Computed values

compound & method & remark & activation barrier from reactants adsorbed at infinite separation [eV] \\
\hline
cyclo[C(CH2CH2)CHCHCHCHCH](ads) + O(ads) → cyclo[C(CHCH2)CHCHCHCHCH](ads) + OH(ads) on Ru(10-15) & rev-vdW-DF2 & this method missed its lab check; a lower path, on which other bonds change too, may exist & 1.52 \\
the reaction Al(CH3)2* + MoF6* → Al(CH3)2F* + MoF5* on Mo(111) & RPBE//rev-vdW-DF2 & a lower minimum lies just before the saddle; the top lies below the separated reactants or products & -0.10 \\